Calculations on 3C-SiC with PW91+SOC yield a calculated VBM–CBM gap of 1.39 eV. Experimentally, it has a band gap of 2.2 eV (3C, 298 K). With DFT (PBEsol), we obtain for a (100) film of Ni2MnGa (about 8 Å thick ({110} on the underlying tetragonal axes), with Sc for the outermost Mn) a calculated VBM–CBM gap of 0.00 eV. With MACE-MPA-0 (machine-learned potential), we obtain for the (0001) surface of alpha-Ga2O3 (R-3c) (6.8 Å film) a surface energy per unit area of 0.90 J/m². Calculations on orthorhombic CdSr₂Ba₃O₆ (Pmmm) with PBE+D3 yield an electron band mass of 0.41 m0. With RPBE+D3, we obtain for a 2D sheet of Sn₂SeS₃ an E_vac − E_CBM of 5.14 eV. Calculations on rhombohedral HgBe₃S₂Se₂ (112̄0) (R3m) (7.3 Å thick film) with DFT (PBE) (remark: doubtful: it includes the strain energy of another functional's geometry) yield a surface energy per unit area of 0.15 J/m². Calculations on rhombohedral W₃MoTaY (R3m) with DFT (PBEsol) yield a ρ_calc of 14.04 g/cm³, an average nearest-neighbor distance of 2.824 Å, a lattice parameter along the a axis of 5.365 Å, a unit-cell edge length c of 13.06 Å, an average distance d_avg from W to the 6 nearest atoms of 2.679 Å and an average distance d_avg from Mo to the 6 nearest atoms of 2.671 Å. With r2SCAN meta-GGA, we obtain for the (100) surface of TiVO4 (Cmmm) (6.4 Å film) a net magnetization of 0.17 μB per atom.